DFT results

Crystal  System  Theory  Remark  Bader atomic charge q(Zr) in the electronic ground state [e]  Bader charge of Zr with the core hole (hole charge included) [e]  Range (max − min) of Zr 3d5/2 shifts over like atoms in the initial-state approximation [eV]
clean m-ZrO2(-111)  surface Zr atom (bonded to 6 O, and to F of the adsorbate; 1.6 Å below the adsorbate-free surface's top heavy atom; one of 3 alike) beside reacted NF3 (split into NO (with O from the slab, with no bond to the surface) and 3 × F (on Zr)), areal coverage of 0.75 per square nanometer  r2SCAN on r2SCAN+rVV10 geometries  other products may be lower  2.66  2.72  0.14